AMSET without the carriers' screening of phonons (r2SCAN's bands fitted to HSE06's, with spin-orbit coupling) gives Ca3Mg2Cu2As4 in P-3m1, #164 an electron mobility at n = 10¹⁹ cm⁻³ and 300 K (AMSET) of 65 cm²/(V s).